First-principles data

## amorphous Al2O3 surface at a coverage of 7.2 F atoms per nm², surface Al atom (bonded to 4 O, and to Cl of the adsorbate; 3.1 Å below the adsorbate-free surface's top heavy atom) beside reacted HfCl4 (split into Cl3Hf (on F and O) and Cl (on Al)), coverage 0.90 per nm²
PBEsol ΔSCF on r²SCAN+rVV10 geometries results
remark: its lab check passed, but had no case like this; one small patch, and a learned potential made the glass; the surface is metastable, as it has a lower form; other products may be lower
XPS chemical shift of Al 2p3/2 from the substrate component: -0.34 eV

## clean (10-10) surface of AlN, Al atom (bonded to 3 Cl, and to 2 N and Al of the surface) of intact adsorbed AlCl3, coverage 1.08 per nm²
PBEsol ΔSCF on r²SCAN+rVV10 geometries results
remark: not checked against measurements; at best metastable, as a reacted form is lower
Al 2p3/2 core-level shift with respect to Al bound to 3 Cl atoms in gaseous AlCl3: -2.41 eV

## clean (110) surface of NiAl, surface Al atom (bonded to 6 Ni and 4 Al, and to C of the adsorbate; level with the adsorbate-free surface's top heavy atom) beside reacted GaMe3 (split into C2H6Ga (on Ni) and CH3 (on Al and Ni)), coverage 1.08 per nm²
RPBE ΔSCF on r²SCAN+rVV10 geometries results
remark: its lab check passed, but had no case like this; other products may be lower
XPS chemical shift of Al 2p3/2 from the substrate component: 0.24 eV

## β-Si3N4 (0001) facet functionalized with NH2 at 6.0/nm² and NH at 6.0/nm², Al atom (in C2H7AlN; bonded to N and C, and to 3 N of the surface) of the adsorbed product of the step N-AlEt2* + NH3 → N-AlEt(NH2)* + C2H6 (earlier: AlEt3 monomer binds at N-H and loses Et as C2H6), coverage 0.67 per nm²
r²SCAN ΔSCF on r²SCAN+rVV10 geometries results
remark: not checked against measurements; the product may have lower forms
Al 2p3/2 core-level shift relative to Al bonded to 3 C in gas-phase AlEt3: -1.94 eV
initial-state part of the Al 2p3/2 shift (relative to Al bonded to 3 C in gaseous AlEt3): -0.71 eV
final-state (screening) part of the Al 2p3/2 shift (relative to Al bonded to 3 C in gaseous AlEt3): -1.23 eV

## clean (110) surface of molybdenum, Al atom (bonded to 3 Cl, and to 2 Mo of the surface) of intact adsorbed AlCl3, coverage 0.89 per nm²
r²SCAN ΔSCF on r²SCAN+rVV10 geometries results
remark: not checked against measurements; at best metastable, as a reacted form is lower
Al 2p3/2 chemical shift from aluminum bonded to 3 Cl in the free AlCl3 molecule, vacuum-referenced by adding the adsorbate-free surface's work function: -4.28 eV
initial-state Al 2p3/2 binding energy shift (vs. Al bound to 3 Cl in gaseous AlCl3, work function of the adsorbate-free surface added): -1.19 eV
screening contribution to the Al 2p3/2 binding energy shift with respect to Al bound to 3 Cl in gaseous AlCl3, with the work function of the adsorbate-free surface added: -3.09 eV

## clean (110) surface of RuAl, surface Al atom (bonded to 6 Ru and 3 Al, and to In of the adsorbate; 0.2 Å below the adsorbate-free surface's top heavy atom) beside intact adsorbed InMe3, coverage 1.00 per nm²
RPBE ΔSCF on r²SCAN+rVV10 geometries results
remark: its lab check passed, but had no case like this; at best metastable, as a reacted form is lower
XPS chemical shift of Al 2p3/2 from the substrate component: -0.05 eV

## gaseous trimethylaluminium dimer (Al2Me6), Al atom (bonded to 4 C; one of 2 alike), isolated molecule
PBEsol ΔSCF on r²SCAN+rVV10 geometries results
remark: its lab check passed, but lacked some of these elements
Al 2p3/2 core-level shift with respect to Al bound to 3 Cl atoms in gaseous AlCl3: -3.56 eV

## hydroxylated α-cristobalite SiO2(101) (single silanols, 4.9 OH/nm²), Al atom (in C2H7AlN; bonded to N and C, and to 2 O of the surface) of the adsorbed product of the step O-AlEt2* + NH3 → O-AlEt(NH2)* + C2H6 (earlier: AlEt3 monomer binds at O-H and loses Et as C2H6), coverage 0.61 per nm²
PBEsol ΔSCF on r²SCAN+rVV10 geometries results
remark: not checked against measurements; the product may have lower forms
Al 2p3/2 core-level shift relative to Al bonded to 3 C in gas-phase AlEt3: 0.32 eV